Simulation summary

harmonic transition-state theory on optB88-vdW//rev-vdW-DF2 predicts that the reaction Hacac* → acac* + H* on Ru(10-15) (Hacac: acetylacetone (enol), acac: acetylacetonate) (remark: the same calculation in rev-vdW-DF2 missed its lab check on barriers) has a log10 k_f(200 °C) in s⁻¹ of 7.9, a log10 k_f(300 °C) in s⁻¹ of 8.8, a log10 k_f(400 °C) in s⁻¹ of 9.4, a log10 of the backward rate constant in site⁻¹ s⁻¹ at 300 °C and unit coverages of 1.9 and a log10 of the reactive sticking coefficient at 300 °C of 0.0.